Computed values

- Al2As2BGaSb2(010) slab (Cm), 6.0 Å thin film: DFT (PBEsol) computed band-gap energy 0.00 eV
- auricupride (AuCu3), neutral point defect N(i), supercell of 32 atoms: DFT (PBE) electronic density of states near the Fermi level (within about 0.4 eV) 0.328 states/eV per atom
- LaPd2Sb2(100) slab (P4/nmm), 9.3 Å thin film: DFT-LDA (remark: doubtful: it includes the strain energy of another functional's geometry) surface energy γ 0.99 J m⁻²
- AuBiCuSn (P3m1): DFT (PBE) electronic density of states near the Fermi level (within about 0.4 eV) 0.401 states/eV per atom
- ordered Sr0.25Ca0.75Mg2 (P3m1), point defect Y(Ca) (next to 1 Ca, 12 Mg and 3 Sr), substituted fraction x = 1/9: PET-OMat-S (machine-learned potential) ΔE_sub 0.24 eV
- guanajuatite (Bi2Se3), sheet, 1 layer thick: rVV10 cleaving energy 0.51 J m⁻²
- Ni2SiTeY2 (R3m): PET-OMat-S+D3(BJ) (machine-learned potential) frequency of the lowest Γ-point optical mode (negative values denote imaginary frequencies) 106.2 cm^-1
- Al2InP3(100) slab (Imm2), 4.0 Å thin film: DFT-LDA computed band-gap energy 2.16 eV
- MnFe2 (Cmmm), (010) surface, 8.0 Å film: DFT (PBE) WF 4.76 eV
- ordered Hf1.5Ti0.5NbN3 (C2/m): PET-OMAD-S (machine-learned potential) (remark: without LO-TO splitting) highest optical phonon frequency at Γ 608 cm^-1
- C2SiW (P6_3mc), point defect Nb(W), substituted fraction x = 1/8: optB86b-vdW electronic density of states near the Fermi level (within about 0.4 eV) 0.393 states/eV per atom
- InGa4Sb5 (R3m), (11-20) surface, 8.8 Å film: DFT (PBEsol) average nearest-neighbour interatomic distance 2.659 Å, extent of the slab's atomic coordinates along the surface normal 7.740 Å, shortest interatomic distance d_min 2.628 Å
- Co2Pd(10-10) slab (P-3m1), 9.1 Å thin film: MEAM (force field) surface energy γ 2.01 J m⁻²
- ordered Ga0.5Al0.5N(100) slab (Pmn2_1), 4.8 Å thin film: DFT-LDA valence band maximum below the vacuum level 5.75 eV
- ordered MgSi0.5Ge0.5O3 (Cm), neutral point defect V(O) (next to 1 Ge and 2 Mg), supercell size: 30 atoms, reference: pure elements: DFT (PBEsol) (remark: doubtful: it includes the strain energy of another functional's geometry) defect formation enthalpy ΔH_f 3.83 eV
- ordered In0.4Ga0.2Al0.4P(11-20) slab (R3m), 6.0 Å thin film: DFT (PBEsol) surface energy γ 0.85 J m⁻²
- CoRu2Sn (Fm-3m), neutral point defect Co(Sn), supercell of 32 atoms: DFT (PBEsol) average displacement of first-nearest-neighbor atoms away from the defect site -0.140 Å, maximum change in position of a host atom 0.371 Å
- ordered Ba0.5Sr0.5F2 (R-3m): DFT (PBEsol) heat of formation -4.12 eV/atom
- Al8Cu2PtRu (C222), neutral point defect V(Al) (next to 11 Al, 2 Cu, 1 Pt and 1 Ru), supercell of 36 atoms: DFT (PBE) electronic density of states near the Fermi level (within about 0.4 eV) 0.406 states/eV per atom
- ordered InSb0.75As0.25 (P-43m), neutral point defect V(Sb), supercell size: 32 atoms, reference: pure elements: DFT-LDA (remark: doubtful: it includes the strain energy of another functional's geometry) defect formation enthalpy ΔH_f 2.97 eV
- GeSiW (I4mm): vdW-DF2 electronic density of states near the Fermi level (within about 0.4 eV) 0.213 states/eV per atom
- BiTaO4 (I41/amd), (110) surface, 5.3 Å film: HSE06@PBE electron affinity 3.88 eV
- ordered W0.5Mo0.5(100) slab (Cmmm), 9.4 Å thin film: DFT (PBE) (remark: doubtful: it includes the strain energy of another functional's geometry) surface energy γ 3.63 J m⁻²
- Si2CGe (R3m), (11-20) surface, 8.4 Å film: DFT (r2SCAN) (remark: doubtful: it includes the strain energy of another functional's geometry) surface energy γ 0.62 J m⁻²
- GaN3Sc2(10-10) slab (P-3m1), 10.8 Å thin film: DFT (PBEsol) valence band maximum below the vacuum level 4.35 eV
- B2CoNi(010) slab (Amm2), 8.6 Å thin film: DFT (PBE) electronic density of states near the Fermi level (within about 0.2 eV) 0.514 states/eV per atom
- Ta (Im-3m), (110) surface, 7.0 Å film: PW91 WF 4.80 eV; vs experiment: work function 4.73 eV (bcc, single crystal, (110) face)
- rhombohedral Bi (R-3m), (0001) surface, 11.6 Å film: r2SCAN+D4 surface energy γ 0.27 J m⁻²; vs experiment: Bi (phase not stated): mean surface energy 0.55 J/m² (523 K)
- MgNb2O9Pb2Sr (P-3m1): DFT (PBE) (remark: doubtful) hole effective mass (harmonic mean over directions) 1.668 m_e
- O3S5Zr4 (Pm): r2SCAN+D3(BJ)-ATM heat of formation -2.39 eV/atom
- ordered Al0.75Ga0.25Sb (P3m1): MACE-MPA-0 (machine-learned potential) V/N 29.9 Å3/atom
- MgSiN2 (P3m1), (11-20) surface, 9.3 Å film: DFT (PBE) electron affinity 2.98 eV